First-principles data

When a Ga atom (bonded to 5 O at 1.86 to 2.07 Å) in a-In–Ga–Zn–O with cation ratio In:Ga:Zn = 1:4:1 (pristine, quenched model 7) is calculated with HSE06 on r2SCAN geometries (remark: such values missed their lab check; a learned potential made the glass), the C_Q(⁷¹Ga) is -14.9 MHz. We ran LAK on r2SCAN geometries on a Ga atom (with a share of the trapped electrons; neighbours O at 1.85, 1.87 and 1.94 Å; nearest metal Ga at 2.59 Å; 3.73 Å from the defect) at interstitial H (charge -1; as a hydroxyl; nearest metals Zn at 2.2 Å, Zn at 2.4 Å, Ga at 2.5 Å, Ga at 3.0 Å and Ga at 3.0 Å) in a-GaZnO (Ga:Zn = 1:1) (remark: such values missed their lab check; a learned potential made the glass; metals trap two of the electrons; includes a lasting rearrangement of the glass; the sign means little, as η is near 1) and found that its C_Q(⁷¹Ga) is 14.3 MHz and its quadrupole asymmetry parameter η is 0.96. We ran HSE06 on r2SCAN geometries on a Ga atom (bonded to 5 O; 3.92 Å from the defect) at an O vacancy (charge 0; the missing O was bonded to 2 Ga and 1 Zn; nearest metals Ga at 1.6 Å, Ga at 1.7 Å, Zn at 2.7 Å, Ga at 3.4 Å and Zn at 3.5 Å) in amorphous In-Ga-Zn oxide (In:Ga:Zn = 2:3:1) (remark: such values missed their lab check; a learned potential made the glass) and found that its C_Q(⁷¹Ga) is -9.6 MHz. We ran LAK on r2SCAN geometries on a Ga atom (bonded to 4 O; 3.49 Å from the defect) at an O vacancy (charge +2; the missing O was bonded to 1 In, 1 Ga and 2 Zn; nearest metals Zn at 2.2 Å, Zn at 2.4 Å, Ga at 2.5 Å, In at 2.6 Å and Ga at 3.5 Å) in amorphous InGaZnO4 (remark: such values missed their lab check; a learned potential made the glass) and found that its C_Q(⁷¹Ga) is -16.1 MHz.